With HSEsol, we obtain for tetragonal LiLuY₂Al₂Hf₂O₁₂ (I4̄2d) a mean atomic volume of 11.6 Å³/atom.